Computed values

Formula  Symmetry  System  Method  Result
PtCoZrSc  #216  -  DFT (r2SCAN)  n(Sc 3d) per atom summed over filled states 1.8; centre of gravity of the occupied Sc 3d states with respect to the Fermi energy -2.69 eV; n(Zr 4d) per atom summed over filled states 3.2; centre of gravity of the occupied Zr 4d states with respect to the Fermi energy -2.74 eV; n(Co 3d) per atom summed over filled states 7.8; centre of gravity of the occupied Co 3d states with respect to the Fermi energy -2.45 eV
SnNi4Zr  #216  119Sn Mössbauer parameters  DFT (r2SCAN)  isomeric shift of Sn referred to CaSnO3 or SnO2 1.42 mm/s; tin quadrupole splitting Δ 0.00 mm/s
OsRuTiSi  #216  99Ru Mössbauer parameters  DFT (r2SCAN)  chemical isomer shift of Ru relative to ruthenium metal -0.40 mm/s; quadrupole coupling eQV_zz at the Ru site 0.00 mm/s
Cd3Mg2TeS4  #119  -  r2SCAN+rVV10  dE_g/dP 56.4 meV/GPa; calculated bandgap volume deformation potential α_V -3.17 eV; calculated volume deformation potential of the minimum direct band gap -2.94 eV; bulk modulus 56.3 GPa